DFT results

When an ordered monolayer of the alkyne C12H5F17 (R-C≡CH → RCC* + ½ H2, R = 1H,1H,2H,2H-perfluorodecyl) on clean Cu(111) (3.64 molecules per square nanometre, with 2 in the computational cell) is calculated with r²SCAN+rVV10 on rev-vdW-DF2 geometries (remark: this kind of calculation missed its lab check; such changes were mostly too negative), the WF shift vs. uncoated substrate is -0.16 eV.